Formula & Space group & Theory & Formation energy [eV atom⁻¹] \\
\hline
tetragonal MgBaAs & P4/nmm & DFT (PBE) & -0.78 \\
trigonal NiBaPoO$_{6}$ & P312 & r2SCAN+rVV10 & -1.44 \\